| compound | symmetry | system | functional | remark | result |
|---|---|---|---|---|---|
| InSb | - | boron interstitial defect | r2SCAN+rVV10 | - | Bader charge of the B atom (defect charge +1) -0.43 e |
| HfO2 | P42/nmc | B on Hf's site | DFT-r2SCAN | this charge state isn't settled | Bader charge of the B atom (defect charge +3) 2.42 e; Bader charge of the B atom (defect charge +2) 2.44 e; Bader charge of the B atom (defect charge -1) 2.41 e |
| zinc-blende InAs | F-43m | B on As's site | r2SCAN+rVV10 | - | Bader charge of the B atom (defect charge 0) -0.74 e; Bader charge of the B atom (defect charge -1) -0.76 e; Bader charge of the B atom (defect charge -2) -0.78 e |
| Si$_2$CN$_4$ | Aea2, No. 41 | boron substituting for nitrogen, lattice site of multiplicity 8 and Wyckoff letter b, bonded to 1 C, bond lengths averaging 1.21 Å | DFT-r2SCAN | - | Bader charge of the B atom (defect charge +2) 1.05 e; Bader charge of the B atom (defect charge +1) 0.70 e; Bader charge of the B atom (defect charge 0) 0.18 e; Bader charge of the B atom (defect charge -1) -0.05 e; Bader charge of the B atom (defect charge -2) -0.51 e |
| FeSi-type RuSi | P213 | interstitial B | DFT-r2SCAN | - | Bader charge of the B atom (defect charge +3) -1.09 e |
| ferroelectric LiNbO$_3$ | R3c, No. 161 | boron interstitial defect | DFT-r2SCAN | this charge state isn't settled | Bader charge of the B atom (defect charge +3) 2.41 e; Bader charge of the B atom (defect charge +1) 1.93 e; Bader charge of the B atom (defect charge -1) 1.04 e |
| tetragonal perovskite BaTiO$_3$ | - | boron substituting for barium | DFT-r2SCAN | the perfect host is probably unstable at 0 K | Bader charge of the B atom (defect charge +1) 2.39 e |
| trigonal YOF | - | boron substituting for oxygen | DFT-r2SCAN | this charge state isn't settled | Bader charge of the B atom (defect charge +5) 2.37 e; Bader charge of the B atom (defect charge +3) 0.99 e; Bader charge of the B atom (defect charge +1) -0.30 e; Bader charge of the B atom (defect charge -1) -1.49 e; Bader charge of the B atom (defect charge -2) -1.84 e; Bader charge of the B atom (defect charge -3) -2.16 e |